First-principles data

Within G0W0@r²SCAN, before the exciton, InPa3N6 (Cmc21) is found to have a calculated band gap by G0W0, before the exciton of 2.89 eV.